Simulation summary

1. beta-gallium oxide in C2/m, #12, Li–Fe complex (Li(Ga)–Fe(Ga)), charge -1, spin 2, on the Ga site with 4 O at a mean 1.84 Å and the Ga site with 6 O at a mean 2.00 Å, about C1 symmetry, nucleus: Li with 4 O at 1.83 to 2.09 Å, part of the defect, 3.4 Å from the atom with the most spin: HSE06 smallest-magnitude principal component of the ⁷Li HFC tensor -0.51 MHz, intermediate-magnitude principal value of the ⁷Li hyperfine tensor -0.53 MHz, ⁷Li principal hyperfine coupling constant of largest magnitude 1.94 MHz
2. monoclinic hafnium oxide in P21/c, #14, Li–N complex (Li(i)–N(O)), charge +1, spin 1/2, on the O site with 3 Hf at a mean 2.08 Å, about C1 symmetry, nucleus: Li with 4 O at 1.81 to 2.27 Å, 1 N at 2.11 Å and 3 Hf at 2.46 to 2.75 Å, part of the defect, 2.11 Å from the atom with the most spin: HSE06 (remark: this charge is never the stable one) smallest-magnitude principal component of the ⁷Li HFC tensor -3.22 MHz, intermediate-magnitude principal value of the ⁷Li hyperfine tensor 3.46 MHz, ⁷Li principal hyperfine coupling constant of largest magnitude -3.82 MHz